Calculated properties

orthorhombic ScTaCo2Bi2(110) (Pmn21), 7.7-Å-thick slab
functional: SG4
ionization potential (IP): 3.68 eV

rhombohedral MgLuAlO4(11-20) (R3m), 5.0-Å-thick slab
functional: optB88-vdW
ionization potential (IP): 5.37 eV

Mg2CdZnSe4 (I-42m), (100) surface, 5.9 Å film
functional: HSE06
ionization potential (IP): 6.59 eV

rhombohedral MgPbF6(11-20) (R-3), 5.3-Å-thick slab
functional: HSE12
ionization potential (IP): 11.48 eV